- Sc4CNO2 (I4/mmm): vdW-DF-C09 density of states within about 0.2 eV of the Fermi level 0.188 states/eV per atom